Task: estimate the HSEsol result for cubic Ni2O7Sc2 (Fd-3m).
Answer: calculated smallest direct gap 1.803 eV